First-principles data

a-In–Ga–Zn–O with cation ratio In:Ga:Zn = 3:1:1, O atom (bonded to 1 In, 1 Ga and 2 Zn at 1.85 to 2.24 Å), defect-free quenched configuration #5; LAK on r2SCAN geometries (remark: such values missed their lab check; a learned potential made the glass); quadrupole coupling C_Q of ¹⁷O -2.46 MHz
Lu2Ni2In intermetallic (Cmmm), (111) surface on top, current in-plane and orthogonal to [10-1], single-crystal, purely diffuse surfaces, a the shorter of the a and b axes; r2SCAN + a Boltzmann size-effect model (remark: not checked against measurements; its bulk resistivity comes from a calculation that missed its lab check); square-wire resistivity at 295 K (5 nm wide) 81.7 μΩ cm; square-wire resistivity at 295 K (10 nm wide) 57.7 μΩ cm; square-wire resistivity at 295 K (20 nm wide) 45.6 μΩ cm
a-In–Ga–Zn–O with cation ratio In:Ga:Zn = 1:2:1, metal atom (of those within 4 Å) whose 1s level changes most at an O vacancy (charge +2); HSE06 on r2SCAN geometries (remark: such values missed their lab check, which had only other elements; a learned potential made the glass; some sites aren't minima in HSE06; some sites include a lasting rearrangement of the glass); size of the quadrupole coupling C_Q of ¹¹⁵In (mean over 6 sites where that is In) 244 MHz; size of the quadrupole coupling C_Q of ¹¹⁵In (lowest of 6 sites where that is In) 167 MHz; size of the quadrupole coupling C_Q of ¹¹⁵In (highest of 6 sites where that is In) 332 MHz; scatter (1σ) of the size of the quadrupole coupling C_Q of ¹¹⁵In (over 6 sites where that is In) 69 MHz
ReF6 + SiH2I2 → ReF5I + SiH2FI (gas-phase ligand exchange); transition-state theory with Eckart tunneling on r2SCAN-D4//ωB97X-D3(BJ) (remark: not checked against measurements; strong spin-orbit coupling is left out); log10 of the rate constant in cm³ molecule⁻¹ s⁻¹ (100 °C, high-pressure limit) -29.1; log10 of the rate constant in cm³ molecule⁻¹ s⁻¹ (200 °C, high-pressure limit) -26.2; log10 of the rate constant in cm³ molecule⁻¹ s⁻¹ (300 °C, high-pressure limit) -24.3; log10 of the rate constant in cm³ molecule⁻¹ s⁻¹ (400 °C, high-pressure limit) -22.9
amorphous SiO2 with 4.1 × 10¹⁴ OH groups/cm², reaction O-H* + O-As(NMe2)2* → (O)2As(NMe2)* + HNMe2 (later ligand exchange; following O-H* + As(NMe2)3 → O-As(NMe2)2* + HNMe2; the grafted As is bonded to one O of the surface), slab area 1.45 nm² per cell; r2SCAN+rVV10 (remark: one patch of a glass that a learned potential made; the saddle covers only part of the step; so low a frequency is only rough); lower bound on the transition state's imaginary frequency 73 cm-1
baddeleyite (ZrO2), Ga–Ta defect pair (Ga_Zr–Ta_Zr), charge +1, spin 1/2, about C1 symmetry, nucleus: Zr with 7 O at 2.04 to 2.27 Å, 2.27 Å from the atom with the most spin; r2SCAN on HSE06 geometries (remark: a lower, rearranged state exists; the isotropic part lacks core polarization; in a test radical the isotropic part was over 25% off the all-electron value); axial ⁹¹Zr hyperfine coupling b (A∥ = a + 2b) 0.63 MHz
Sb2Te3, recoiling Sb atom, tetradymite structure, recoiling atom with 6 Te bonds, 140-atom supercell, 0 K, at the r2SCAN+rVV10 lattice, PKA moving along [-0.49 -0.51 1 -0.26], 24° from the nearest bond, trajectory line 1.3 Å from the Te atom 2.9 Å ahead, single trajectory, PKA energy 13.1 eV; r2SCAN molecular dynamics; potential energy over the perfect crystal's (at 861.74 fs) 6.76 eV; potential energy over the perfect crystal's (at 1289.24 fs) 5.19 eV
4H-SiC, Sc–F defect pair (Sc_Si–F_i), 4H polytype, charge +1, spin 1/2, on the quasi-cubic site of Si, about Cs symmetry, nucleus: C with 3 Si at 1.86 to 1.88 Å and 1 Sc at 2.17 Å, with the most spin; PBEsol on HSE06 geometries; isotropic ¹³C hyperfine coupling a 41.6 MHz; axial ¹³C hyperfine coupling b (A∥ = a + 2b) 40.9 MHz; net spin on the atom (in its Voronoi cell) 0.429 electrons
a-In–Ga–Zn–O with cation ratio In:Ga:Zn = 3:2:1, Ga atom (bonded to 4 O; 3.89 Å from the defect) at interstitial H (charge -1; as H on metal; nearest metals In at 1.8 Å, In at 2.2 Å, Ga at 3.0 Å, Zn at 3.6 Å and In at 3.7 Å); r²SCAN (remark: not checked against measurements; a learned potential made the glass; usually not the lowest form at this charge; includes a lasting rearrangement of the glass; without the cell's charged background, about 0.2 eV higher per unit of positive charge; with the core hole its sign may differ); initial-state Ga 1s binding-energy shift (relative to its element's mean in the defect-free film) 0.20 eV; initial-state Ga 1s binding-energy shift (relative to the same atom without the defect) 0.03 eV
zircon-type ZrSiO4, P substituting for Si (P_Si), charge 0, spin 1/2, about Cs symmetry, nucleus: Zr with 8 O at 2.19 to 2.33 Å, with the most spin; PBEsol on HSE06 geometries (remark: hardly checked against measurements for such a metal; this charge is never the stable one; not a gapped ground state in this method; much of the isotropic part may be the PAW potential's error; the isotropic part is numerically unsure by about 3 MHz; the orbital term is left out, and may be large; the isotropic part lacks core polarization); isotropic ⁹¹Zr hyperfine coupling a 83.2 MHz
the gas-phase ligand exchange Ir(acac)(cod) + BCl3 → Ir(cod)Cl + BCl2OC(CH3)(CHC(CH3)(O)), acac: acetylacetonate, cod: 1,5-cyclooctadiene; PW6B95-D3(BJ)//ωB97X-D3(BJ) (remark: not checked against measurements); transition-state enthalpy at 298 K (relative to the separated reactants, singlet path, step 1 of 2) 1.1 kJ/mol
a-In–Ga–Zn–O with cation ratio In:Ga:Zn = 1:3:6, O atom (bonded to 2 In and 2 Zn; 2.72 Å from the defect) (the higher in coupling of 2 such) at an O vacancy holding two H (charge 0; as two H on metals; the missing O was bonded to 3 In and 1 Zn; nearest metals Zn at 2.3 Å, In at 2.3 Å, In at 2.4 Å, In at 2.5 Å and In at 3.0 Å); HSE06 on r2SCAN geometries (remark: such values missed their lab check; a learned potential made the glass); quadrupole coupling C_Q of ¹⁷O 3.55 MHz
cubic Y2O3, interstitial Ag (Ag_i) diffusion, path: the lowest for long-range travel, charge +1; r²SCAN (remark: not checked against measurements); migration barrier 0.52 eV
sellaite (MgF2), Ba substituting for Mg (Ba_Mg); HSE; emission width at 300 K (electron capture at charge +1) 1.07 eV
Al3Ni intermetallic (Pnma), O–vacancy defect pair (O_i–V_Al), vacant Al 4c position; LAK + defect scattering theory (remark: not checked against measurements); residual resistivity in the dilute limit (averaged over directions) 48.2 μΩ cm per at.%
diamond cubic Si (Fd-3m), Au on Si's site next to interstitial Si, net spin 1 μB at charge 0 and 0 μB at charge -1, in a metastable form at charge 0; HISS (remark: it has rearranged away from the named sites; one charge is never the lowest (negative U); one vibration describes it poorly; such barriers missed their lab check, and real ones can be far lower); classical capture barrier from the configuration-coordinate curves (electron capture at charge 0) 0.04 eV; Marcus capture barrier (electron capture at charge 0) 0.01 eV